Calculated properties

* clean RuAl(110), ordered monolayer of the phosphonic acid C6H6F9O3P (R-PO(OH)2 → RPO3H* + ½ H2, R = 1H,1H,2H,2H-perfluorohexyl), 3.19 molecules per nm², 2 per cell: optB88-vdW on rev-vdW-DF2 geometries (remark: not checked against measurements; r2SCAN+rVV10's magnetism here may be an artefact; noisy by about 0.05 eV) work function of the uncoated surface 4.92 eV
* bare Au(111), ordered monolayer of the phosphonic acid C6H2F5O3P (R-PO(OH)2 → RPO3H* + ½ H2, R = pentafluorophenyl), 2.75 molecules per nm², 1 per cell: optB88-vdW on rev-vdW-DF2 geometries (remark: not checked against measurements; noisy by about 0.05 eV; without the herringbone reconstruction) work function of the uncoated surface 5.49 eV
* clean RuO2(110), ordered monolayer of the phosphonic acid C8H19O3P (R-PO(OH)2 → RPO3H* + H*, R = octyl, H* on a surface anion), 2.55 molecules per nm², 1 per cell: rev-vdW-DF2 (remark: not checked against measurements; r2SCAN+rVV10's magnetism here may be an artefact) work function of the uncoated surface 5.70 eV
* bare tetragonal W2N(001), of the β-Mo2N type, ordered monolayer of the amine C12H27N (R-NH2 → RNH2*, R = dodecyl), 5.46 molecules per nm², 1 per cell: optB88-vdW on rev-vdW-DF2 geometries (remark: not checked against measurements; noisy by about 0.05 eV) work function of the uncoated surface 4.24 eV
* pristine Ta(110), ordered monolayer of the carboxylic acid C8H8O2 (R-COOH → RCOO* + ½ H2, R = benzyl), 5.21 molecules per nm², 2 per cell: r²SCAN+rVV10 on rev-vdW-DF2 geometries (remark: not checked against measurements) work function of the uncoated surface 5.00 eV
* pristine Cu(110), ordered monolayer of the thiol C4H10S (R-SH → RS* + ½ H2, R = butyl), 3.72 molecules per nm², 1 per cell: rev-vdW-DF2 (remark: not checked against measurements) work function of the uncoated surface 4.74 eV
* pristine Al(111), ordered monolayer of the thiol C4H10S (R-SH → RS* + ½ H2, R = butyl), 3.63 molecules per nm², 1 per cell: optB88-vdW on rev-vdW-DF2 geometries (remark: not checked against measurements; noisy by about 0.05 eV) work function of the uncoated surface 4.23 eV
* clean TiN(100), ordered monolayer of the thiol C7H8S (R-SH → RS* + ½ H2, R = benzyl), 3.74 molecules per nm², 1 per cell: optB88-vdW on rev-vdW-DF2 geometries (remark: not checked against measurements; noisy by about 0.05 eV) work function of the uncoated surface 3.20 eV
* bare Pt(111), ordered monolayer of the alcohol C10H5F17O (R-OH → RO* + ½ H2, R = 1H,1H,2H,2H-perfluorodecyl), 3.75 molecules per nm², 1 per cell: optB88-vdW on rev-vdW-DF2 geometries (remark: not checked against measurements; noisy by about 0.05 eV) work function of the uncoated surface 6.00 eV
* bare CoSi2(111), ending in a Si-Co-Si trilayer, ordered monolayer of the amine C4H11N (R-NH2 → RNH2*, R = butyl), 4.1 molecules per nm², 2 per cell: optB88-vdW on rev-vdW-DF2 geometries (remark: not checked against measurements; noisy by about 0.05 eV) work function of the uncoated surface 5.32 eV